{"formula": "In2Al6As6BiSb", "sg": "Cm", "xc": "DFT-PBEsol", "average volume per atom [Å^3/atom]": 26.0}
{"formula": "K2NaCrF6", "sg": "Fm-3m", "case": "(110) surface, 5.8 Å film", "xc": "DFT-HSE06", "surface energy γ [J m-2]": 0.46}
{"formula": "HPb2PF10", "sg": "P-1", "case": "Sb substituting for Pb, 1 in 4", "xc": "DFT (LDA)", "remark": "doubtful: differences from other cells or methods may come from unequal k-meshes, smearings or other settings", "maximum site-projected spin moment [Bohr magnetons]": 0.389}
{"formula": "Ru3Ni2Al5", "sg": "P2/m", "xc": "DFT-r2SCAN", "E_f [eV atom⁻¹]": -0.78}
{"formula": "(101) Ca9In4 surface", "sg": "I4/m", "case": "14.7 Å slab", "xc": "MS-B86bl", "work function [eV]": 2.53}
{"formula": "FePd3", "sg": "I4/mmm", "case": "neutral iron antisite on the palladium site (site 3 of 3), 32-atom cell, Pd-rich growth conditions", "xc": "DFT-HSE06", "remark": "doubtful: it includes the strain energy of another functional's geometry", "E_form [eV]": 0.97}
{"formula": "CrClBr2", "sg": "C2/m", "case": "two-dimensional crystal, 1L nanosheet", "xc": "rev-vdW-DF2", "maximum site-projected spin moment [Bohr magnetons]": 2.884}
{"formula": "ordered In0.75Al0.25Sb0.5As0.5", "sg": "Amm2", "xc": "DFT-r2SCAN", "mean nearest-neighbour (NN) distance of arsenic for a coordination number of 4 [Å]": 2.640}
{"formula": "NbMo", "sg": "Fd-3m", "xc": "PET-OMat-S (machine-learned potential)", "average volume per atom [Å^3/atom]": 16.9}
{"formula": "Y2Ge3N4O3", "sg": "P-421m", "case": "(100) surface, 11.7 Å film", "xc": "OFR2", "remark": "doubtful: it includes the strain energy of another functional's geometry", "surface energy γ [J m-2]": 1.84}
{"formula": "LaPdGe2Si", "case": "(100) film, about 11 Å thick (on the ordered crystal's own axes)", "xc": "rev-vdW-DF2", "electronic density of states near the Fermi level (within about 0.2 eV) [states/eV per atom]": 0.402}
{"formula": "La5Sn3Cl", "sg": "P63/mcm", "case": "neutral vacancy on the tin sublattice, relative to the pure elements, supercell of 36 atoms", "xc": "DFT-r2SCAN", "E_form [eV]": 3.35}